First-principles data

| formula | symmetry | theory | density of states at the Fermi level [per eV per atom] |
|---|---|---|---|
| CuAg6S4 | C2, no. 5 | r²SCAN | 0.39 |